Within vdW-DF2, AlMeCl2 adsorbed on TiN(111), with a full layer of NH in the places of the next N (coverage 1.08 × 10¹⁴ cm⁻², molecular state) (remark: an idealized termination) is found to have a shortest bond from adsorbate Al to surface N of 1.98 Å.